SCAN predicts that the titanium niobium aluminum carbide TiNbAlC (P-3m1, no. 164) has a D(E) averaged from about 0.4 eV below to about 0.4 eV above EF of 0.323 states/eV per atom. r²SCAN gives the hafnium titanium nitride HfTi2N3 (P-3m1, no. 164) a D(E) averaged from about 0.4 eV below to about 0.4 eV above EF of 0.360 states/eV per atom.